Compound	Case	Theory	Remark	Result
hydroxylated monoclinic ZrO2(-111), with 4.5 bridging OH per nm²	reaction MoO2(acac)2 → MoO2(acac)* + acac* (MoO2(acac)2 = bis(acetylacetonato)dioxomolybdenum), 1.33 nm² cell, gas at 10 Pa	transition-state theory on HSE06-D3(BJ)//r²SCAN+rVV10	r2SCAN+rVV10 missed its lab check on sticking probabilities; a lower path may exist; includes a rearrangement of the surface; other bonds change too; the saddle may be that of another motion; with estimated vibrations	log10 of the net rate per site in s⁻¹ at 150 °C, ignoring competing reactions 3.9; log10 of the net rate per site in s⁻¹ at 250 °C, ignoring competing reactions 4.1; log10 of the net rate per site in s⁻¹ at 350 °C, ignoring competing reactions 4.1; log10 of the net rate per site in s⁻¹ at 450 °C, ignoring competing reactions 4.0
amorphous SiO2 with 4.1 OH/nm²	reaction [C6H5O3P]H* + Ru(EtCp)2 → [C6H5O3P]Ru(EtCp)* + EtCpH (Ru(EtCp)2 = bis(ethylcyclopentadienyl)ruthenium) at a full inhibitor layer of phenylphosphonic acid (bound by PhPO3H2 + OH* → PC6H6O3* + H2O; 3.4 per nm²), 1.45 nm² periodic slab, gas held at 10 Pa	transition-state theory on HSE06-D3(BJ)//r²SCAN+rVV10	not checked against measurements; from a constrained structure, not a true saddle; one patch of a glass that a learned potential made; the slab has a lower form; with estimated vibrations	log10 of the net rate per site in s⁻¹ at 150 °C, ignoring competing reactions -26.0; log10 of the net rate per site in s⁻¹ at 250 °C, ignoring competing reactions -21.7; log10 of the net rate per site in s⁻¹ at 350 °C, ignoring competing reactions -18.7
native oxide of Co metal (wurtzite CoO(0001) model, 5.7 bridging OH groups per nm²)	reaction O-H* + Mo(NtBu)2(NMe2)2 → O-Mo(NtBu)(NHtBu)(NMe2)2* (Mo(NtBu)2(NMe2)2 = bis(tert-butylimido)bis(dimethylamido)molybdenum), 1.40 nm² periodic slab, gas held at 10 Pa	transition-state theory on HSE06-D3(BJ)//r²SCAN+rVV10	r2SCAN+rVV10 missed its lab check on sticking probabilities; the product can fall back, so it assumes a further step that takes 1 s; with estimated vibrations	log10 of the net rate per site in s⁻¹ at 150 °C, ignoring competing reactions 0.8; log10 of the net rate per site in s⁻¹ at 250 °C, ignoring competing reactions -3.1; log10 of the net rate per site in s⁻¹ at 350 °C, ignoring competing reactions -5.7; log10 of the net rate per site in s⁻¹ at 450 °C, ignoring competing reactions -7.6
hydroxylated h-La2O3(0001) with 10.0 OH nm⁻²	reaction O-H* + Ru(tmm)(CO)3 → O-Ru(CO)3(tmm·H)* (Ru(tmm)(CO)3 = tricarbonyl(trimethylenemethane)ruthenium), 1.20 nm² periodic slab, gas held at 10 Pa	transition-state theory on HSE06-D3(BJ)//r²SCAN+rVV10	r2SCAN+rVV10 missed its lab check on sticking probabilities; includes a rearrangement of the surface; the product can fall back, so it assumes a further step that takes 1 s; the saddle may be that of another motion; the slab has a lower form; the surface has many forms, and lower ones may exist; with estimated vibrations	log10 of the net rate per site in s⁻¹ at 150 °C, ignoring competing reactions -11.8; log10 of the net rate per site in s⁻¹ at 250 °C, ignoring competing reactions -12.5; log10 of the net rate per site in s⁻¹ at 350 °C, ignoring competing reactions -12.9; log10 of the net rate per site in s⁻¹ at 450 °C, ignoring competing reactions -13.2